HfPrSbO6 (space group P312) / r2SCAN / shear modulus: 64 GPa / modulus of elasticity in tension: 168 GPa
ordered Ca3Fe2Zr2Sn0.25Si0.75O12 (space group I-4) / r²SCAN+U / shear modulus: 62 GPa / modulus of elasticity in tension: 159 GPa
HfSc2O5 (space group Cmcm) / r2SCAN / shear modulus: 69 GPa / modulus of elasticity in tension: 182 GPa
rock-salt indium monoselenide / r²SCAN+rVV10 / shear modulus: 15 GPa / modulus of elasticity in tension: 42 GPa
ordered CaZrGe1.75Si0.25O7 (space group P1) / r2SCAN / shear modulus: 53 GPa / modulus of elasticity in tension: 140 GPa
RuSc23Y8O48 (space group P2) / r2SCAN / shear modulus: 78 GPa / modulus of elasticity in tension: 203 GPa
MgB12C2 (space group Pm) / r2SCAN / shear modulus: 184 GPa / modulus of elasticity in tension: 425 GPa
Zn2PN3 (space group Cmc21) / r2SCAN / shear modulus: 105 GPa / modulus of elasticity in tension: 266 GPa
Gd4Si3S12 (space group P2_1/c) / r2SCAN / shear modulus: 18 GPa / modulus of elasticity in tension: 47 GPa
AuAgPd2 (space group R3m) / r2SCAN / shear modulus: 44 GPa / modulus of elasticity in tension: 122 GPa
ordered Hf0.5Zr0.5C (space group R-3m) / r2SCAN / shear modulus: 183 GPa / modulus of elasticity in tension: 437 GPa
talc (Mg3Si4O12H2) (space group P-1) / r²SCAN+rVV10 / shear modulus: 35 GPa / modulus of elasticity in tension: 87 GPa
ordered In0.75Ga0.25P (space group I-42m) / r2SCAN / shear modulus: 39 GPa / modulus of elasticity in tension: 99 GPa
Ni3Zn4HgMg24O32 (space group I4/mmm) / r²SCAN+U / shear modulus: 114 GPa / modulus of elasticity in tension: 281 GPa
Ir3TaMg2 (space group Cmmm) / r2SCAN / shear modulus: 98 GPa / modulus of elasticity in tension: 252 GPa
TbMn4Al8 (space group I4/mmm) / r2SCAN / shear modulus: 83 GPa / modulus of elasticity in tension: 193 GPa